DFT results

Li2ClBr (space group P-4m2), at 2 GPa by r2SCAN -> lattice constant a 3.922 Å, lattice constant c 5.472 Å, density 2.549 g/cm³, mean distance to the nearest neighbour 2.362 Å, shortest distance from Br to its first shell of neighbours 2.454 Å, longest distance from Br to its first shell of neighbours 2.454 Å
intermetallic BaMgIn2 (space group Fm-3m) by vdW-DF-cx -> volume 29.8 Å³/atom
intermetallic AgCu5 (space group P4/mmm), +0.75% uniaxial strain along [110] by r2SCAN -> lowest optical phonon at the zone centre (negative if imaginary) 80.18 cm⁻¹
GaNbO4 (gallium niobium oxide) (space group F-43m) by r2SCAN (remark: doubtful) -> mean electron effective mass 0.81 m_e
InGaSSe2 (space group Cc) by optB88-vdW (remark: doubtful: it includes the strain energy of another functional's geometry) -> formation energy -0.55 eV/atom
ZrAuGe2 (zirconium gold germanide) (space group P4/mmm) by TM (remark: doubtful: the k-mesh, or the interpolation on it, may be too coarse) -> density of states within about 0.2 eV of the Fermi level 0.407 states/eV per atom
La4AuGa (space group P4/mmm) by MACE-MPA-0 (machine-learned potential) -> lowest optical phonon at the zone centre (negative if imaginary) 32.40 cm⁻¹
AgSbSn2 (space group P4/mmm) by WC (remark: doubtful: differences from other cells or methods may come from unequal k-meshes, smearings or other settings; without LO-TO splitting) -> highest zone-center phonon frequency 117 cm-1
Ca2Co2AgAuGe4 (space group C222) by r2SCAN (remark: not the ground state; doubtful) -> transverse speed of sound in a polycrystal 2.487 km/s, elastic Debye temperature 311.4 K
RuCo2Ni2 (space group R-3m), +1.6% biaxial strain in the (0001) plane by SCAN+rVV10 -> net magnetic moment 0.99 μB/atom
intermetallic Cd2Zn (space group C2/m) by PBEsol -> mean distance from the Cd site to its 12 nearest neighbours 3.052 Å
GaAlSb2 (space group Pmm2) by MGGAC -> calculated band gap 1.64 eV